Computed values

compound	symmetry	system	functional	remark	result
RbAu2PTe4	I222	-	rev-vdW-DF2	doubtful: it relaxed to a cell whose proportions differ from the given one's by over 8%	theoretical band gap E_g 0.00 eV
potassium copper phosphide (KCu4P3)	R-3m	-	TPSS	-	mean density of states in a window of roughly ±0.2 eV centred on E_F 0.452 states/eV per atom
In2Al3P4Sb	R3m	-	HSE06	-	theoretical E_g (direct) 1.290 eV
hafnium selenide (HfSe)	P63/mmc	-	PET-MAD-S 1.6 (machine-learned potential)	-	mean atomic volume 19.2 Å^3/atom
NaAsS2	C2/c	-	N12	-	heat of formation -0.54 eV atom⁻¹
rubidium copper antimonide (Rb5CuSb2)	R-3m	in the K5CuSb2 lattice	GW (G0W0@PBE)	-	theoretical band gap E_g 1.79 eV
Zr-Sc-In-Al compound Zr3ScIn2Al2	I4mm	-	PBEsol	-	mean atomic volume 20.0 Å^3/atom
KRbH2F4	I422	-	r2SCAN	-	theoretical band gap E_g 7.80 eV
Mg-In-Zn compound MgInZn2	Cmmm	-	r2SCAN	-	mean atomic volume 18.9 Å^3/atom
Ti-Al compound Ti3Al2	R-3m	-	PET-OMat-S (machine-learned potential)	without LO-TO splitting	highest optical phonon frequency at Γ 337 1/cm
SnSi3	Cm	-1.5% biaxial strain in the (001) plane	GFN1-xTB (tight binding)	without LO-TO splitting	highest optical phonon frequency at Γ 490 1/cm
InGa3Al2Sb6	Cm	-	PET-OMAD-S (machine-learned potential)	without LO-TO splitting	highest optical phonon frequency at Γ 311 1/cm
Ir-Pt compound Ir5Pt3	P4/mmm	-	vdW-DF3-opt2	-	mean density of states in a window of roughly ±0.2 eV centred on E_F 1.308 states/eV per atom
Y-Zn-Cu compound YZn3Cu2	Cmmm	-	LDA	doubtful: it includes the strain energy of another functional's geometry	heat of formation -0.28 eV atom⁻¹
Ca2Mg4SSe5	P-1	-	r2SCAN	-	orientationally averaged electronic relative permittivity ε_r,∞ 5.458; mean long-wavelength refractive index 2.336
MoTi5C4Si2	P3m1	-	SevenNet-l3i5 (machine-learned potential)	-	frequency of the lowest Γ-point optical mode (negative values denote imaginary frequencies) 68.08 1/cm